Calculated properties

Crystal; System; Functional; Remark; Result
an O vacancy in amorphous InGaZnO4 (cooled at 270 K/ps); 168-atom sample no. 4, Fermi level at the conduction band minimum, against ½O2; HISS; "a learned potential made the glass; not checked against measurements"; "formation energy at the most stable site (charge +2) 2.60 eV; formation energy at the most stable site (charge 0) 2.91 eV"
the aqueous reaction HF + Si(OH)2(NH2)(N(SiH3)2) → SiF(OH)2(NH2) + SiH3(NHSiH3); undissociated molecules at 1 mol/L in pure water, no explicit solvent; LC-ωPBE-D3(BJ)/SMD//B3LYP-D4; "checked against only a few measurements; the continuum hydrates HF too weakly"; Gibbs energy of reaction at 25 °C -72.1 kJ/mol
gas-phase dissociative ionization e⁻ + WF5(NEtMe) → WF5⁺ + NEtMe + 2 e⁻; -; PBE0-D3(BJ)//ωB97X-D3(BJ); not checked against measurements; thermochemical threshold energy at 0 K 12.04 eV
three-pulse thermal ALD process for CoSi with CoH(PF3)4 first, SiH4 second and H2 third on Co- and Si-co-terminated CoSi(100); doses: 10 Pa for 2 s then 100 Pa for 10 s then 100 Pa for 10 s, with 5 s purges; a mean-field microkinetic model on optB88-vdW//rev-vdW-DF2 (worse than guessing on published processes); "this model missed its lab check; growth from the precursor alone may be false; some by-products' volatility is assumed; no growth of CoSi, with solid SiP favoured; that may be false, as this functional puts deposition too far uphill; not yet steady"; "net Co growth per cycle (100 °C) 0.00 atoms/nm²; net Si growth per cycle (100 °C) 0.00 atoms/nm²"
tetragonal (P42/nmc) phase of HfO2 doped with Sr on 3.12% of cation sites, with 1.56% of the O sites vacant for charge compensation; clamped to the polar phase's (111) plane at +3% biaxial strain, in its own lowest orientation, one quasi-random Hf31SrO63 cell; r²SCAN+rVV10; "not checked against measurements; the tetragonal cell is distorted, and is tetragonal only on average"; "shortest edge of the pseudocubic cell 5.128 Å; middle edge of the pseudocubic cell 5.141 Å; longest edge of the pseudocubic cell 5.208 Å"
otherwise H-terminated Si(110); band of the Si-H stretch of SiH bonded to Ge (one mode per cell) at the reacting site after the step SiH3* → SiH* + H2(g) (at two bonded surface atoms (Ge-SiH3 and Ge-H)), 1.3 nm² cell; PBEsol; the product may have lower forms; mean length of the stretching bonds 1.544 Å
TiCl3 adsorbed on the Si-terminated C54 TiSi2(111) surface; -; optB88-vdW//rev-vdW-DF2; the same calculation in rev-vdW-DF2 missed its lab check on binding energies; "harmonic free energy of adsorption at 10 Pa (200 °C) -0.67 eV; harmonic free energy of adsorption at 10 Pa (300 °C) -0.41 eV; harmonic free energy of adsorption at 10 Pa (400 °C) -0.15 eV"
interstitial C at the asymmetric 64° grain boundary (8 -9 1 12)/(3 2 -5 -18) in hcp Ru; site ranked 78 of 106 from the most stable by a learned potential, 0.8 solute atoms per nm²; RPBE; "not checked against measurements; it moved off that site as it relaxed"; segregation energy from its most stable site in bulk Ru (negative if bound) -0.56 eV
amorphous In-Ga-Zn-O (In:Ga:Zn = 2:3:1); "Ga atom (bonded to 4 O; 3.48 Å from the defect) at interstitial H (charge -1; as a hydroxyl; nearest metals Ga at 2.5 Å, Ga at 2.7 Å, In at 2.8 Å, In at 3.0 Å and Ga at 3.2 Å)"; LAK on r²SCAN geometries; "such values missed their lab check; a learned potential made the glass; it may ionize in a larger cell; metals trap two of the electrons, and in HSE06 such forms are almost never as stable as charge +1"; quadrupole coupling C_Q of ⁷¹Ga -13.0 MHz
the reaction Mo(CH2CHCH2)Cp(CO)2* → Mo(cyclo[CCHCHCHCH])(CH2CHCH2)(CO)2* + H* on Mo(110) precovered with 1.1 (Cp) per nm²; 1.75 nm² cell; harmonic transition-state theory on RPBE//rev-vdW-DF2; "it may split as it lands; may be too fast, as any rise to the separated fragments isn't counted"; "log10 of the forward rate constant in s⁻¹ (200 °C) 1.3; log10 of the forward rate constant in s⁻¹ (300 °C) 3.3; log10 of the forward rate constant in s⁻¹ (400 °C) 4.7"
the gas-phase dissociative ionization e⁻ + BCl2(NMe2) → BCl(NMe2)⁺ + Cl + 2 e⁻; -; r²SCAN-D4//ωB97X-D3(BJ); not checked against measurements; thermochemical threshold energy at 0 K 11.55 eV
Y–Ru pair (neutral atoms, isolated); lowest electronic state found, relative to the separate atoms; scalar-relativistic MP2; "not checked against measurements; less sure, as one determinant describes the pair poorly; far from CCSD(T), as second order isn't enough"; "interaction energy (1.6 Å apart) 1.165 eV; interaction energy (1.8 Å apart) -4.743 eV; interaction energy (2 Å apart) -6.163 eV"